DFT results

PdAuNiSn2 in P3m1 by MS-PBEl → density of states within about 0.2 eV of the Fermi level 0.399 states/eV per atom
Mg3ZrPt4 in No. 229 by HSE (remark: doubtful: it includes the strain energy of another functional's geometry) → formation energy -0.97 eV per atom
SnSTe in No. 186, uniaxially strained by -1% along [1-100] by r²SCAN+rVV10 → density of states within about 0.2 eV of the Fermi level 0.209 states/eV per atom
LaInO3 in No. 194 by HSE → formation energy -2.59 eV per atom
Ni2AuCu in No. 123 by TPSS (remark: doubtful: it includes the strain energy of another functional's geometry) → formation energy 0.07 eV per atom
Mg4Bi2O in No. 139 by GGA-PBEsol → volume 20.2 Å³ per atom
Co6ZnGaSn4 in No. 191 by HSE (remark: doubtful; without LO-TO splitting) → highest zone-center phonon 270 cm⁻¹
RhCuTe4 in No. 10, uniaxially strained by +1.6% along [100] by HSEsol → density of states within about 0.2 eV of the Fermi level 0.233 states/eV per atom
ordered Ga0.6Al0.4P0.6As0.4 in No. 44, cell parameters taken from In3Al2P3As2 by r²SCAN (remark: without LO-TO splitting) → highest zone-center phonon 390 cm⁻¹
Ca4Cu in No. 221 by GGA-PBEsol (remark: without LO-TO splitting) → highest zone-center phonon 217 cm⁻¹
NiGe in No. 129, (110) in-plane biaxial strain of -4.5% by r²SCAN (remark: without LO-TO splitting) → highest zone-center phonon 367 cm⁻¹
YScOSe2 in No. 129 by MACE-MPA-0 (machine-learned potential) → formation energy -2.39 eV per atom
CdB2GeO6 in No. 148 by PET-OMat-S (machine-learned potential) → shear modulus (Hill average) 63.90 GPa, Young's modulus (Hill average) 166.6 GPa, elastic constant C11 314.1 GPa, elastic constant C12 112.3 GPa, elastic constant C13 84.05 GPa, elastic constant C33 161.7 GPa
NaBiSe2 in No. 166 by HSE → computed band gap 1.68 eV
Nb3Ru2Mo in Amm2 by r²SCAN → phonon-limited resistivity at 300 K 30.1 μΩ cm
ordered AlSb0.75P0.25 in No. 215 by r²SCAN+rVV10 → formation energy -0.30 eV per atom
tetragonal PbTiO3 in No. 99, (100) in-plane biaxial strain of +1% by DFT-LDA → energy relative to the unstrained cell 1.737 meV/atom, mean in-plane stress, positive in tension 2.219 GPa
YAg2Ga2 in No. 139 by HSE → elastic constant C33 114.7 GPa, elastic constant C44 35.40 GPa, Poisson's ratio (Hill average) 0.353, longitudinal speed of sound in a polycrystal 4.043 km/s, transverse speed of sound in a polycrystal 1.925 km/s, elastic Debye temperature 238.2 K
Zr4CN3 in No. 166 by r²SCAN → volume 12.3 Å³ per atom
PrYO2 in No. 166 by HISS → volume 20.0 Å³ per atom
Cs3AgO in No. 194 by r²SCAN+D4 (remark: doubtful) → hole mass (harmonic mean over directions) 2.357 m_e
ZrWS2Te2 in No. 156 by rVV10 → bulk modulus 39 GPa
Al5P2AsN2 in No. 119, 6 GPa by r²SCAN (remark: without LO-TO splitting) → highest zone-center phonon 652 cm⁻¹
WPtAl2 in No. 123 by r²SCAN → formation energy -0.45 eV per atom